First-principles data

With ωB97M-V/SMD//B3LYP-D4, we obtain for aqueous-phase Si–N bond breaking by HF in silicon nitride modeled by the SiF3-N(SiH3)2 cluster (1 further explicit water, etchant at 1 mol/L, associative path) (remark: this method missed its lab check; ωB97M-V's Si-N barriers are far below those from measured etch rates) an electronic part (gas phase) of the Gibbs activation barrier at 25 °C of 64.0 kJ mol⁻¹, an implicit solvation term in ΔG‡ (25 °C) of -66.7 kJ mol⁻¹, a contribution of the zero-point energy change to the free energy of activation at 25 °C of 13.0 kJ mol⁻¹, a thermal enthalpy term in the activation free energy at 25 °C of -2.9 kJ mol⁻¹ and an entropy term (-TΔS) of the free energy barrier at 25 °C of 52.3 kJ mol⁻¹. With ωB97M-V/SMD//B3LYP-D4, we obtain for aqueous-phase Si–N bond breaking by H3PO4 in silicon nitride modeled by the SiF3-NHSiH3 cluster (2 further explicit waters, etchant at 1 mol/L, associative path) (remark: this method missed its lab check; rough, as its top isn't a saddle; ωB97M-V's Si-N barriers are far below those from measured etch rates) an electronic part (gas phase) of the Gibbs activation barrier at 25 °C of 75.6 kJ mol⁻¹, an implicit solvation term in ΔG‡ (25 °C) of -4.2 kJ mol⁻¹, a contribution of the zero-point energy change to the free energy of activation at 25 °C of -15.1 kJ mol⁻¹, a thermal enthalpy term in the activation free energy at 25 °C of 6.2 kJ mol⁻¹ and an entropy term (-TΔS) of the free energy barrier at 25 °C of -15.2 kJ mol⁻¹. With ωB97M-V/SMD//B3LYP-D4, we obtain for the aqueous cleavage of the Si-Si bond of Si(SiH3)F2-SiH3 (a cluster model of silicon) by HO2⁻ (keeping its O-O bond) (3 further explicit waters, etchant at 1 mol/L, associative path) (remark: this method missed its lab check; another of the molecules may react from a side branch more easily) an electronic part (gas phase) of the Gibbs activation barrier at 25 °C of 83.6 kJ mol⁻¹, an implicit solvation term in ΔG‡ (25 °C) of -7.0 kJ mol⁻¹, a contribution of the zero-point energy change to the free energy of activation at 25 °C of -16.7 kJ mol⁻¹, a thermal enthalpy term in the activation free energy at 25 °C of 0.4 kJ mol⁻¹ and an entropy term (-TΔS) of the free energy barrier at 25 °C of 0.5 kJ mol⁻¹. Calculations on the H3PO4-assisted reaction of H2O with Si(SiH3)(OH)2-H (Si cluster model) that breaks the Si–H bond in aqueous solution (3 further explicit waters, etchant at 1 mol/L, associative path) with ωB97M-V/SMD//B3LYP-D4 (remark: this method missed its lab check) yield an electronic part (gas phase) of the Gibbs activation barrier at 25 °C of -19.0 kJ mol⁻¹, an implicit solvation term in ΔG‡ (25 °C) of 70.8 kJ mol⁻¹, a contribution of the zero-point energy change to the free energy of activation at 25 °C of -9.7 kJ mol⁻¹, a thermal enthalpy term in the activation free energy at 25 °C of -2.6 kJ mol⁻¹ and an entropy term (-TΔS) of the free energy barrier at 25 °C of 55.1 kJ mol⁻¹.